At the ωB97M-V/SMD//B3LYP-D4 with no outer waters level, [Ru(CH₃O₃S)(H₂O)₅]2+ (solvent: water) (octahedral, doublet, ligand bound by 1 sulfuryl O; ligand, in any protonation state: methanesulfonate) shows a Wiberg bond order from Ru to the ligand's sulfuryl O of 0.49, a smallest WBI between Ru and a coordinated water molecule of 0.33 and a max. WBI(Ru–OH2) of 0.41.